amorphous Al2O3 with 7.2×10¹⁴ OH/cm², reaction Mo(CO)6 → Mo(CO)5* + CO at a full inhibitor layer of benzotriazole (bound by benzotriazole + OH* → C6H4N3* + H2O; 3.6 per nm²), in-plane cell area 1.11 nm², pressure of the gas 10 Pa / transition-state theory on ωB97M-V//r²SCAN+rVV10 (remark: not checked against measurements; from a constrained structure, not a true saddle; one patch of a glass that a learned potential made; the final products' energy is unknown; the slab has a lower form; with estimated vibrations) / log10(r_net / s⁻¹) per site at 150 °C, competing reactions neglected: -62.3 / log10(r_net / s⁻¹) per site at 250 °C, competing reactions neglected: -50.5 / log10(r_net / s⁻¹) per site at 350 °C, competing reactions neglected: -42.4
clean (0001) surface of ruthenium, reaction IMe → C5H7N2* + H* (by C-H scission; IMe = 1,3-dimethylimidazol-2-ylidene), in-plane cell area 1.01 nm², pressure of the gas 10 Pa / transition-state theory on optB88-vdW//r²SCAN+rVV10 (remark: r2SCAN+rVV10 missed its lab check on sticking probabilities; assumes that the H is carried off) / log10(r_net / s⁻¹) per site at 150 °C, competing reactions neglected: 4.4 / log10(r_net / s⁻¹) per site at 250 °C, competing reactions neglected: 4.4 / log10(r_net / s⁻¹) per site at 350 °C, competing reactions neglected: 4.3 / log10(r_net / s⁻¹) per site at 450 °C, competing reactions neglected: 4.3